Computed values

optPBE-vdW predicts that Y3PtNi2 (P4/mmm, No. 123) has a DOS near EF (about ±0.2 eV) of 0.662 states/eV per atom. PBEsol gives RuSi (ruthenium monosilicide) (Pnma, No. 62) a DOS near EF (about ±0.2 eV) of 0.643 states/eV per atom and a relative energy E_rel vs. the CsCl-type polymorph of 102.6 meV/atom. WC predicts that ScTa5 (Cmmm, No. 65) has a DOS near EF (about ±0.2 eV) of 1.483 states/eV per atom. r²SCAN gives CaLaIr (P3m1, No. 156) a DOS near EF (about ±0.2 eV) of 0.444 states/eV per atom, a mean Fermi speed of 3.238 10⁵ m/s, a polarization-averaged intraband plasma energy of 2.142 eV, an intraband plasma frequency ωp (E ∥ c) of 2.284 eV, a mean ρ0 × λ over crystal directions of 41.88 10⁻¹⁶ Ω m² and an out-of-plane (c-axis) ρλ product of 32.43 10⁻¹⁶ Ω m². r²SCAN gives W3Fe5 (P4/mmm, No. 123) a DOS near EF (about ±0.2 eV) of 0.515 states/eV per atom, a spin polarization near EF of 14.99 % and a max. atomic spin moment ms of 2.471 Bohr magnetons. r²SCAN gives CaAgIn (I4/mmm, No. 139) a DOS near EF (about ±0.2 eV) of 0.371 states/eV per atom, a polarization-averaged intraband plasma energy of 4.493 eV, a free-carrier plasma energy in the ab plane of 5.356 eV, an intraband plasma frequency ωp (E ∥ c) of 1.787 eV, a mean ρ0 × λ over crystal directions of 18.66 10⁻¹⁶ Ω m² and a resistivity–mean free path product in the basal plane of 13.05 10⁻¹⁶ Ω m². PBEsol gives rock-salt InSe (Fm-3m) (+1% uniaxial strain along [001]) a DOS near EF (about ±0.2 eV) of 0.477 states/eV per atom, a mean Fermi speed of 8.825 10⁵ m/s, a strain energy Es of 0.503 meV/atom and a tension-positive uniaxial stress of 0.599 GPa. optB88-vdW predicts that BaInSi2Ge (Imm2, No. 44) has a DOS near EF (about ±0.2 eV) of 0.352 states/eV per atom. revTPSS predicts that CuAuSn (F-43m, No. 216) has a DOS near EF (about ±0.2 eV) of 0.367 states/eV per atom and a mean Fermi speed of 11.30 10⁵ m/s. r²SCAN gives Sr2NiCuSb2 (P-6m2, No. 187) (-2.4% equibiaxial strain in (0001)) a DOS near EF (about ±0.2 eV) of 0.385 states/eV per atom, a strain energy Es of 15.24 meV/atom and an average in-plane stress (tensile positive) of -4.239 GPa. mBEEF gives TaRuNiCu (Pmmm, No. 47) a DOS near EF (about ±0.2 eV) of 0.230 states/eV per atom and a mean Fermi speed of 3.844 10⁵ m/s. optB86b-vdW gives HfNbRuZn (I4/mmm, No. 139) (under +3.38% shear between [001] and [110]) a DOS near EF (about ±0.2 eV) of 0.767 states/eV per atom, a strain energy Es of 3.581 meV/atom and a σ_shear of 2.132 GPa. r²SCAN gives ordered Ba0.5Sr0.5PtGe3 (Amm2, No. 38) (under uniaxial strain of -1% in the [001] direction) a DOS near EF (about ±0.2 eV) of 0.319 states/eV per atom. HSE06 gives LaSc3S4 (Pm-3m, No. 221) (+1.5% biaxial strain in (001), no Poisson relaxation) a DOS near EF (about ±0.2 eV) of 0.485 states/eV per atom, a strain energy Es of 7.015 meV/atom and an average in-plane stress (tensile positive) of 3.589 GPa. TM predicts that GaAl2Ge (R3m, No. 160) has a DOS near EF (about ±0.2 eV) of 0.276 states/eV per atom and a mean Fermi speed of 9.982 10⁵ m/s. WC predicts that MgZr2Ge (P4/mmm, No. 123) has a DOS near EF (about ±0.2 eV) of 0.841 states/eV per atom and a mean Fermi speed of 3.721 10⁵ m/s. WC gives PtAu2In (I-4m2) a DOS near EF (about ±0.2 eV) of 0.330 states/eV per atom and a mean Fermi speed of 8.876 10⁵ m/s. BEEF-vdW gives Hf2SiC (P63/mmc, No. 194) a DOS near EF (about ±0.2 eV) of 0.335 states/eV per atom. LDA gives TiMn2Ga (Fm-3m) (-2.4% biaxial strain in the (001) plane) (remark: doubtful) a DOS near EF (about ±0.2 eV) of 0.708 states/eV per atom, a mean Fermi speed of 1.712 10⁵ m/s, a spin polarization near EF of -72.24 % and a max. atomic spin moment ms of 1.776 Bohr magnetons. HSE06 gives Ta2Nb (I4/mmm) a DOS near EF (about ±0.2 eV) of 1.163 states/eV per atom and a mean Fermi speed of 5.614 10⁵ m/s. PBEsol gives V2Al (I4/mmm, No. 139) a DOS near EF (about ±0.2 eV) of 0.899 states/eV per atom, a mean Fermi speed of 2.880 10⁵ m/s, a VRH shear modulus G of 97.50 GPa, a Young's modulus (Voigt–Reuss–Hill average) of 243.0 GPa, an elastic tensor component C11 of 253.9 GPa and an elastic tensor component C12 of 138.7 GPa. r²SCAN predicts that CaNiPd (Imma, No. 74) has a DOS near EF (about ±0.2 eV) of 0.697 states/eV per atom, a polarization-averaged intraband plasma energy of 3.291 eV and a mean ρ0 × λ over crystal directions of 14.34 10⁻¹⁶ Ω m². PBEsol predicts that VCr3 (Fm-3m, No. 225) has a DOS near EF (about ±0.2 eV) of 0.537 states/eV per atom, a mean Fermi speed of 5.212 10⁵ m/s, a VRH shear modulus G of 113.4 GPa, a Young's modulus (Voigt–Reuss–Hill average) of 297.4 GPa, an elastic tensor component C11 of 496.9 GPa and an elastic tensor component C12 of 144.4 GPa. r²SCAN predicts that Ti4CuAg (P4/mmm, No. 123) has a DOS near EF (about ±0.2 eV) of 0.557 states/eV per atom.